r2SCAN+rVV10 gives a top Ga atom (originally bonded to 3 F and 2 O) carrying 3 Me2amd (the surface has 3 F fewer; Me2amd = N,N'-dimethylacetamidinate) on F-terminated β-Ga2O3(010) (11.6 F/nm²) (surface area of 1.37 nm² per cell) (remark: a state is an ion pair, not a neutral adsorbed molecule; a state may be metastable; the surface is metastable, as it has a lower form) a Bader charge q of the gallium atom of 1.78 e, a sum of the Bader charges of the ligands of -1.25 e, an outward relaxation of the Ga atom of 2.82 Å and a number of bonds still linking the Ga atom to the surface of 0.0.

r2SCAN+rVV10 gives Ga on Al's site in AlSb (F-43m) a QTAIM charge of the Ga atom with the defect in the 0 charge state of 0.41 e.

r2SCAN+rVV10 gives a top Ga atom (originally bonded to 3 N and 2 Cl) carrying 1 acac (the surface has 1 Cl fewer) on GaN(0001), with three Cl for every four top Ga atoms (surface area of 1.05 nm² per cell) (remark: the polar slab has an unscreened field) a Bader charge q of the gallium atom of 1.77 e, a sum of the Bader charges of the ligands of -0.65 e, an outward relaxation of the Ga atom of 0.02 Å, a shortest bond length between the Ga atom and the surface of 1.96 Å and a number of bonds still linking the Ga atom to the surface of 3.

r2SCAN+rVV10 predicts that a top Ga atom (originally bonded to 5 F) carrying 2 OCH3 (the surface has 2 F fewer) on GaF3(01-12) at its fivefold site (2.01 nm² cell) (remark: a state may be metastable) has a Bader charge q of the gallium atom of 2.14 e, a sum of the Bader charges of the ligands of -1.19 e, an outward relaxation of the Ga atom of 0.14 Å, a shortest bond length between the Ga atom and the surface of 1.84 Å and a number of bonds still linking the Ga atom to the surface of 3.